Calculated properties

Formula; Symmetry; expt.; Theory; Result
orthorhombic lanthanum lutetium oxide; -; -; MACE-MPA-0 (machine-learned potential); volume 14.6 Å³/atom
lead(II) chloride; #136; PbCl2 (orthorhombic, Pnma): band gap 4.88 eV (298 K); DFT (r2SCAN); computed band gap 3.47 eV